Computed values

When an orthorhombic Sc2Pd3PtGa2(100) slab (Pmc2_1, no. 26) is calculated with r2SCAN, the specific surface energy is 1.49 J/m^2.
When rhombohedral Fe8Si (R-3, no. 148) is calculated with r2SCAN, the ρ_calc is 7.57 g/cm³, the ΔE vs. competing phases is -2 meV per atom, the cohesive energy is 4.78 eV/atom and the DOS at E_F is 0.51 per eV per atom.
When akimotoite (magnesium metasilicate) is calculated with PBEsol, the net magnetization is 0.00 Bohr magnetons per atom.
We ran revTPSS on rhombohedral ScNbFe3Ni (R3m, no. 160) and found that its heat of formation is -0.20 eV/atom.
When MoCrB4 (P3m1) is calculated with r2SCAN, the computed energy band gap is 0.00 eV.
When monoclinic CuCoCr2Te6 (Cm, no. 8) is calculated with r2SCAN+rVV10, the ρ_calc is 6.67 g/cm³, the ΔE vs. competing phases is 126 meV per atom, the cohesive energy is 3.37 eV/atom and the DOS at E_F is 0.41 per eV per atom.
We ran diffusion Monte Carlo on cohesion (with LDA's fixed nodes) on tetragonal Mg5SiSb2 (I-4m2, no. 119) and found that its DMC cohesive energy is 2.58 eV/atom.
When tetragonal AlRuO4 (I4_1md, no. 109) is calculated with HSE06, the average altermagnetic spin splitting (HSE06) is 0.149 eV.
When monoclinic Y2HfSi (C2/m, no. 12) is calculated with r2SCAN, the heat of formation is -0.48 eV/atom.
When PtGeTe (Pca21) is calculated with r2SCAN+rVV10, the shear elastic modulus is 74 GPa and the Young's modulus (Y) is 186 GPa.
When orthorhombic Cs6TeS (Imm2, no. 44) is calculated with r2SCAN+rVV10, the net magnetization is 0.00 Bohr magnetons per atom.
We ran PBEsol+DMFT at 600 K, paramagnetic on trigonal Co2HfO6 (P-31m, no. 162) (double counting: following, bands: pbesol, kelvin: 600) and found that its band gap of the paramagnetic state from DMFT is 0.0 eV, its DMFT mass enhancement is 3.21, its linear specific-heat coefficient γ (DMFT, per f.u.) is 85.5 mJ/(mol K²), its largest dynamically screened local magnetic moment along a single axis in the paramagnetic phase (DMFT) is 0.90 Bohr magnetons and its maximum root-mean-square z component of the instantaneous local moment in DMFT is 1.53 Bohr magnetons.
When triclinic ZrWS5 (P1, no. 1) is calculated with r2SCAN+rVV10, the net magnetization is 0.00 Bohr magnetons per atom.
We ran r2SCAN+U on hexagonal CaCoO2 (P6_3mc, no. 186) and found that its heat of formation is -2.17 eV/atom.
We ran r2SCAN on Mn2FeZn (P4/mmm) and found that its bulk modulus is 121 GPa.
We ran r2SCAN+rVV10 on triclinic La4BiSbO10 (P-1, no. 2) (NSP calculation) and found that its heat of formation is -2.98 eV/atom.
We ran r2SCAN on a cubic MnCoRhAs(331) slab (F-43m, no. 216) and found that its specific surface energy is 1.45 J/m^2.
We ran HSE06 on trigonal Cd6TeSe5 (P3m1, no. 156) and found that its computed smallest direct gap is 0.85 eV and its computed energy gap including spin-orbit interaction is 0.55 eV.
When rhombohedral NaCa3RuO6 (R-3c, no. 167) (double counting: following, bands: pbesol, kelvin: 600) is calculated with PBEsol+DMFT at 600 K, the DMFT magnetic-ion character of the band-edge states (lesser of the two edge values, 0 if there is no gap or a broad band defines it) is 50 %.
When tetragonal Mn4Cu2Ga2N (I4/mmm, no. 139) is calculated with r2SCAN, the net magnetization is 0.04 Bohr magnetons per atom.
We ran r2SCAN on monoclinic Ba4CuN3 (C2/m, no. 12) and found that its ρ_calc is 4.93 g/cm³, its ΔE vs. competing phases is 182 meV per atom and its cohesive energy is 3.70 eV/atom.
We ran r2SCAN on orthorhombic BaHf5Sn3 (Pmmm, no. 47) and found that its heat of formation is -0.34 eV/atom.
We ran r2SCAN+rVV10 on tetragonal Th4AuAs3 (I4/mmm, no. 139) and found that its ρ_calc is 10.28 g/cm³, its ΔE vs. competing phases is 19 meV per atom, its cohesive energy is 6.14 eV/atom and its DOS at E_F is 0.48 per eV per atom.
When monoclinic YV4O8 (P2_1/c, no. 14) is calculated with r2SCAN, the heat of formation is -2.93 eV/atom.